Simulation summary

At the rVV10 level, C6H6Se4 (space group P21) (at a pressure of 1 GPa) shows a CBM effective mass of 2.39 mₑ.
According to r²SCAN, ordered BaPdSe0.5S1.5 (space group P-1) has a CBM effective mass of 0.57 mₑ.
At the optB88-vdW level, C5H7N11O6 (space group P-1) shows a CBM effective mass of 4.50 mₑ.
At the LDA level, a sheet of Ge2Bi2Te5 shows a CBM effective mass of 0.09 mₑ.